Compound  System  Method  Remark  Shortest bond from adsorbate Mo to surface Zn [Å]  Shortest bond from adsorbate I to surface Zn [Å]  Shortest bond from adsorbate O to surface Zn [Å]  Longest Mo-I bond length within the adsorbate [Å]  Mo-O bond length within the adsorbate [Å]
Zn-precovered Mo(110) (14.3 Zn per nm²) with adsorbed MoO2I2  A = 1.12 nm²  rev-vdW-DF2  an adsorbed state may be short-lived; it may split as it lands  2.56  2.83  2.08  3.07  1.77